First-principles data

## TaReTe2 (P-6)
r2SCAN+rVV10 results
volume: 27.3 Å³ per atom

## Fe2Be (I4/mcm)
r2SCAN results
volume: 10.2 Å³ per atom